* transition state in the aqueous cleavage of the W-O bond of WO2(OH)-OWO2OH (a cluster model of WO3) by OH⁻, 3 further explicit waters, etchant at 1 mol/L, hydrolysis; at this point: W-O breaks: ωB97M-V/SMD//B3LYP-D4 Wiberg bond order (WBO) of the tungsten–oxygen bond to the leaving group 0.07, intrinsic atomic orbital partial charge on the central tungsten atom 2.08 e, leaving-oxygen IAO charge -0.84 e
* first transition state in the aqueous cleavage of the W-O bond of WO2(OH)-OWO2OH (a cluster model of WO3) by HO2⁻ (keeping its O-O bond), 3 further explicit waters, etchant at 1 mol/L, a path on which the metal first binds the new group; at this point: W-O forms: ωB97M-V/SMD//B3LYP-D4 (remark: the vibrations don't confirm a saddle) Wiberg bond order (WBO) of the tungsten–oxygen bond to the leaving group 0.84, intrinsic atomic orbital partial charge on the central tungsten atom 2.12 e, leaving-oxygen IAO charge -0.84 e
* the first intermediate in the aqueous cleavage of the W-O bond of WO2(OH)-OWO2OH (a cluster model of WO3) by NH2OH (by its O), 3 further explicit waters, etchant at 1 mol/L, a path on which the metal first binds the new group; at this point: with the bond whole and a new group other than water on the metal: ωB97M-V/SMD//B3LYP-D4 Wiberg bond order (WBO) of the tungsten–oxygen bond to the leaving group 0.64, intrinsic atomic orbital partial charge on the central tungsten atom 2.05 e, leaving-oxygen IAO charge -0.82 e
* first intermediate in the aqueous cleavage of the W-O bond of WO2(OH)-OWO2OH (a cluster model of WO3) by Cl⁻, 3 further explicit waters, etchant at 1 mol/L, a path on which the metal first binds the new group; at this point: with the bond whole and a new group other than water on the metal: ωB97M-V/SMD//B3LYP-D4 Wiberg bond order (WBO) of the tungsten–oxygen bond to the leaving group 0.73, intrinsic atomic orbital partial charge on the central tungsten atom 1.95 e, leaving-oxygen IAO charge -0.83 e, W-Cl WBO (newly formed bond) 0.62